Calculated properties

Calculations on the (In_Si + In_Si) complex in elemental silicon (charge -1, spin 1/2, about D3d symmetry, nucleus: Si with 4 Si at 2.34 to 2.36 Å, 7.55 Å from the atom with the most spin, mean of 6 alike) with HSE06 (remark: the isotropic part lacks core polarization) yield an isotropic hyperfine constant a(²⁹Si) of -3.88 MHz and a ²⁹Si anisotropic hyperfine parameter b (with A∥ = a + 2b) of -0.92 MHz.
Calculations on cyclo[C(CHCH₃)CHCHCHCHCH]* → cyclo[C(CHCH₂)CHCHCHCHCH]* + H* on Ru(0001) with rev-vdW-DF2 yield a C-H bond length in the transition state (breaking bond) of 1.45 Å, a transition-state imaginary-mode wavenumber with immobile slab atoms, sign dropped of 820 cm⁻¹, a q_ads(TS), net Bader charge of -0.55 e and a ZPE difference between transition state and initial state of -0.17 eV.